Computed values

We ran PBEsol on Al0.75Sc0.25N (wurtzite), La content 16.7% of cation sites ((0001) film at -1% biaxial strain, one quasi-random Al28Sc12La8N48 cell) (remark: the same calculation in r2SCAN+rVV10 missed its lab check) and found that its electromechanical coupling kt² is 10.1 %. We ran HSE06 on wurtzite Al0.67Sc0.33N with Hf on 4.17% of the cation sites and C on 4.17% of the anion sites (stress-free, one quasi-random Al30Sc16Hf2C2N46 cell) (remark: the same calculation in r2SCAN+rVV10 missed its lab check) and found that its electromechanical coupling kt² is 25.0 %. When wurtzite AlN with 8.33% B and 8.33% Gd on the cation sublattice (stress-free, one quasi-random Al40B4Gd4N48 cell) is calculated with r2SCAN (remark: the same calculation in r2SCAN+rVV10 missed its lab check), the electromechanical coupling kt² is 7.9 %. When GaN (wurtzite), Dy content 33.3% of cation sites (stress-free, one quasi-random Ga32Dy16N48 cell) is calculated with r2SCAN (remark: not checked against measurements), the electromechanical coupling kt² is 8.6 %. We ran r2SCAN on wurtzite AlN with Ca on 8.33% of the cation sites and Hf on 8.33% of the cation sites (stress-free, one quasi-random Al40Ca4Hf4N48 cell) (remark: the same calculation in r2SCAN+rVV10 missed its lab check) and found that its electromechanical coupling kt² is 9.0 %. We ran r2SCAN on silicon-doped wurtzite Al0.75Sc0.25N (6.25% of the cation sites) with 2.08% compensating cation vacancies ((0001) film at -1% biaxial strain, one quasi-random Al32Sc12Si3N48 cell) (remark: the same calculation in r2SCAN+rVV10 missed its lab check) and found that its electromechanical coupling kt² is 11.1 %. We ran HSE06 on aluminum-doped wurtzite Zn0.67Mg0.33O (12.5% of the cation sites) with 6.25% compensating cation vacancies (stress-free, one quasi-random Zn23Mg16Al6O48 cell) (remark: not checked against measurements) and found that its electromechanical coupling kt² is 15.1 %. We ran LDA on Al0.75Sc0.25N (wurtzite), Ga content 8.33% of cation sites ((0001) film at +2% biaxial strain, one quasi-random Al32Sc12Ga4N48 cell) (remark: the same calculation in r2SCAN+rVV10 missed its lab check) and found that its electromechanical coupling kt² is 28.3 %. When Al0.83Sc0.17N (wurtzite), La content 4.17% of cation sites (stress-free, one quasi-random Al38Sc8La2N48 cell) is calculated with r2SCAN (remark: the same calculation in r2SCAN+rVV10 missed its lab check), the electromechanical coupling kt² is 9.3 %. When wurtzite Al0.75Sc0.25N with Zr on 18.8% of the cation sites and compensating vacancies on 6.25% of the cation sites (stress-free, one quasi-random Al24Sc12Zr9N48 cell) is calculated with LDA (remark: the same calculation in r2SCAN+rVV10 missed its lab check), the electromechanical coupling kt² is 26.2 %. We ran r2SCAN+rVV10 on wurtzite AlN with 16.7% Li and 16.7% P on the cation sublattice (stress-free, one quasi-random Al32Li8P8N48 cell) (remark: this method missed its lab check) and found that its electromechanical coupling kt² is 9.7 %. We ran PBEsol on GaN (wurtzite), B content 2.08% of cation sites (stress-free, one quasi-random Ga47BN48 cell) (remark: not checked against measurements) and found that its electromechanical coupling kt² is 1.4 %. We ran PBEsol on wurtzite Al0.75Sc0.25N in which Be replaces 4.17% of the cations and O replaces 4.17% of the anions (stress-free, one quasi-random Al34Sc12Be2N46O2 cell) (remark: the same calculation in r2SCAN+rVV10 missed its lab check) and found that its electromechanical coupling kt² is 19.4 %. We ran LDA on wurtzite Al0.67Sc0.33N with Si on 4.17% of the cation sites and C on 4.17% of the anion sites (stress-free, one quasi-random Al30Sc16Si2C2N46 cell) (remark: the same calculation in r2SCAN+rVV10 missed its lab check) and found that its electromechanical coupling kt² is 23.5 %. We ran r2SCAN on wurtzite GaN with 25% Zn and 8.33% W on the cation sublattice (stress-free, one quasi-random Ga32Zn12W4N48 cell) (remark: not checked against measurements; the gap is narrow, which makes responses unsure) and found that its electromechanical coupling kt² is 1.1 %. When AlN (wurtzite), Sc content 27.1% of cation sites ((0001) film at 0% biaxial strain, one quasi-random Al35Sc13N48 cell) is calculated with r2SCAN+rVV10 (remark: this method missed its lab check), the electromechanical coupling kt² is 16.3 %. We ran LDA on wurtzite AlN with 12.5% Be and 12.5% Zr on the cation sublattice (stress-free, one quasi-random Al36Be6Zr6N48 cell) (remark: the same calculation in r2SCAN+rVV10 missed its lab check; linear only in small fields; linear only in small strains; functionals disagree widely) and found that its electromechanical coupling kt² is 14.0 %. We ran HSE06 on GaN (wurtzite), Y content 41.7% of cation sites (stress-free, one quasi-random Ga28Y20N48 cell) (remark: not checked against measurements) and found that its electromechanical coupling kt² is 14.5 %. We ran r2SCAN+rVV10 on wurtzite Al0.75Sc0.25N with B on 2.08% of the cation sites (stress-free, one quasi-random Al35Sc12BN48 cell) (remark: this method missed its lab check) and found that its electromechanical coupling kt² is 16.2 %. We ran r2SCAN on ZnO (wurtzite), Be content 25% of cation sites (stress-free, one quasi-random Zn36Be12O48 cell) (remark: not checked against measurements; functionals disagree widely) and found that its electromechanical coupling kt² is 4.4 %. We ran r2SCAN+rVV10 on wurtzite AlN with Sc on 37.5% of the cation sites (stress-free, one quasi-random Al30Sc18N48 cell) (remark: this method missed its lab check) and found that its electromechanical coupling kt² is 23.2 %. We ran r2SCAN on wurtzite GaN with 16.7% Ca and 16.7% Zr on the cation sublattice (stress-free, one quasi-random Ga32Ca8Zr8N48 cell) (remark: not checked against measurements) and found that its electromechanical coupling kt² is 6.3 %. When Al0.67Sc0.33N (wurtzite), Y content 16.7% of cation sites ((0001) film at -1% biaxial strain, one quasi-random Al24Sc16Y8N48 cell) is calculated with PBEsol (remark: the same calculation in r2SCAN+rVV10 missed its lab check), the electromechanical coupling kt² is 26.2 %. When wurtzite AlN with 8.33% Zn and 8.33% Ti on the cation sublattice ((0001) film at -1% biaxial strain, one quasi-random Al40Zn4Ti4N48 cell) is calculated with LDA (remark: the same calculation in r2SCAN+rVV10 missed its lab check), the electromechanical coupling kt² is 7.2 %. We ran PBEsol on wurtzite AlN with 25% Zn and 25% Zr on the cation sublattice (stress-free, one quasi-random Al24Zn12Zr12N48 cell) (remark: the same calculation in r2SCAN+rVV10 missed its lab check) and found that its electromechanical coupling kt² is 19.9 %. When wurtzite GaN with 4.17% Li and 4.17% Nb on the cation sublattice (stress-free, one quasi-random Ga44Li2Nb2N48 cell) is calculated with PBEsol (remark: not checked against measurements), the electromechanical coupling kt² is 1.9 %. We ran r2SCAN on wurtzite Al0.75Sc0.25N in which Mg replaces 4.17% of the cations and O replaces 4.17% of the anions (stress-free, one quasi-random Al34Sc12Mg2N46O2 cell) (remark: the same calculation in r2SCAN+rVV10 missed its lab check) and found that its electromechanical coupling kt² is 16.6 %. When Ga0.75Sc0.25N (wurtzite), Gd content 8.33% of cation sites (stress-free, one quasi-random Ga32Sc12Gd4N48 cell) is calculated with LDA (remark: not checked against measurements), the electromechanical coupling kt² is 12.2 %. We ran PBEsol on zirconium-doped wurtzite GaN (18.8% of the cation sites) with 6.25% compensating cation vacancies (stress-free, one quasi-random Ga36Zr9N48 cell) (remark: not checked against measurements) and found that its electromechanical coupling kt² is 1.3 %. When wurtzite AlN with Ti on 4.17% of the cation sites and C on 4.17% of the anion sites (stress-free, one quasi-random Al46Ti2C2N46 cell) is calculated with r2SCAN (remark: the same calculation in r2SCAN+rVV10 missed its lab check), the electromechanical coupling kt² is 6.6 %. When wurtzite GaN with 25% Zn and 25% Hf on the cation sublattice (stress-free, one quasi-random Ga24Zn12Hf12N48 cell) is calculated with PBEsol (remark: not checked against measurements), the electromechanical coupling kt² is 18.3 %. When wurtzite AlN with Ga on 50% of the cation sites (stress-free, one quasi-random Al24Ga24N48 cell) is calculated with LDA (remark: the same calculation in r2SCAN+rVV10 missed its lab check), the electromechanical coupling kt² is 3.6 %.